DFT results

Q: What does r2SCAN+SOC give for substitutional Zr on the La site (ZrLa) (9-fold site) in La4NiGa3 (Pmm2) (1 out of 16) (remark: doubtful: it includes the strain energy of another functional's geometry)?
A: The energy of substitution is 0.6 eV.

Q: What does DFT-PBEsol give for In substituting for Ga (3-fold site) in Sr6Ga5N (R-3c) (1 in 10)?
A: The energy of substitution is 0.0 eV.

Q: What does SevenNet-0 (machine-learned potential) give for substitutional Sn on the Zr site (SnZr) in K2ZrTaO6 (Fm-3m) (1 out of 4)?
A: The energy of substitution is 5.2 eV.

Task: estimate the hybrid DFT (HSE06) result for substitutional Au on the Ag site (AuAg) in Sr4Ag (R-3m) (1 out of 7).
Answer: energy of substitution -1.2 eV

Task: estimate the vdW-DF-C09 result for Au substituting for Zn (site 3 of 3) in Hg2Zn3S5 (Cm) (1 in 9) (remark: doubtful: it includes the strain energy of another functional's geometry).
Answer: energy of substitution 2.7 eV

Q: What does hybrid DFT (HSE06) give for substitutional Sc on the Zn site (ScZn) in ilmenite-type zinc metastannate (1 out of 8) (remark: doubtful: it includes the strain energy of another functional's geometry)?
A: The energy of substitution is -4.0 eV.

Q: What does DFT (LDA) give for substitutional Se on the B site (SeB) in AlB2-type scandium diboride (P6/mmm) (1 out of 16) (remark: doubtful: it includes the strain energy of another functional's geometry)?
A: The energy of substitution is 1.5 eV.

Q: What does optPBE-vdW give for substitutional Ag on the Ta site (AgTa) in TaAs (tantalum arsenide) (I41md) (1 out of 18)?
A: The energy of substitution is 3.1 eV.